Q: What does r²SCAN+rVV10 give for triclinic C₁₅H₁₀ClNO₄S [P1̄, #2]?
A: The per-atom electron population of the occupied C(2p) states is 2.7, the occupied C 2p band center relative to the valence band maximum is -5.00 eV, the per-atom electron population of the occupied H(1s) states is 0.6, the occupied H 1s band center relative to the valence band maximum is -6.16 eV, the per-atom electron population of the occupied O(2p) states is 4.7 and the occupied O 2p band center relative to the valence band maximum is -4.28 eV.